- gas-phase dissociative electron attachment e⁻ + CoCp(CO)(py) → CoCp(py)⁻ + CO, py: pyridine: PBE0-D3(BJ)//ωB97X-D3(BJ) (remark: not checked against measurements; a ground state's spin is unsure) 0 K thermochemical threshold energy 0.59 eV
- a-InZnO (In:Zn = 5:1), In atom (bonded to 5 O at 2.05 to 2.20 Å), defect-free, quenched sample 5: r2SCAN (remark: such values missed their lab check, which had only other elements; a learned potential made the glass) C_Q (e²qQ/h) of ¹¹⁵In 336 MHz, electric field gradient asymmetry parameter 0.37